crystal; system; method; remark; log10 of the rate constant of crossing the barrier in s⁻¹ (from the adsorbed state, 25 °C); log10 of the rate constant of crossing the barrier in s⁻¹ (from the adsorbed state, 250 °C)
amorphous SiO₂ with an areal fluorine density of 4.1 atoms/nm²; etch step (*O)2SiF2 + CF3(g) → (*O)SiF2(CF3) + *O• (CF3• breaking the Si-O back bond, from the Si side), at a site with one Si that starts bonded to F at 1.56, F at 1.58, O at 1.60 and O at 1.61 Å, whose 1.61 Å bond breaks, 1.45 nm² cell; transition-state theory on HSE06-D3(BJ)//r2SCAN+rVV10 with a ωB97M-V cluster correction; "r2SCAN+rVV10 missed its lab check on barriers; a lower path may exist; one patch of a glass that a learned potential made; one site of one small amorphous model; semilocal DFT tends to lower or remove radicals' barriers; the surface is metastable, as it has a lower form"; -36.0; -15.4